With r²SCAN, we obtain for the LaBC(100) surface (I4mm) (6.0 Å thick layer) a work function of 3.38 eV.